GGA-PBE predicts that Ba3HfZr2O9 in Cmmm, #65 (biaxial ε∥ = +0.5%, (001) plane) has a cell length a of 6.004 Å, a b-axis lattice constant of 18.01 Å, a c lattice constant of 4.213 Å, a theoretical density of 6.683 g/cm³, an avg. NN distance rNN of 2.286 Å and a minimum first-shell coordination distance d_min of O of 2.106 Å.
GGA-PBEsol predicts that KGaOSe in Pmm2, #25 has a cell length a of 3.319 Å, a b-axis lattice constant of 3.941 Å, a c lattice constant of 6.726 Å, a theoretical density of 3.846 g/cm³ and an avg. NN distance rNN of 2.213 Å.